Mo₃TaW₄ in Pm
functional: DFT (r2SCAN)
mean distance from Mo to its 12 nearest neighbours: 2.865 Å
mean distance from Ta to its 12 nearest neighbours: 2.922 Å

B₁₂CrMo₂ in Immm
functional: DFT (PBEsol)
mean distance from Mo to its 12 nearest neighbours: 2.254 Å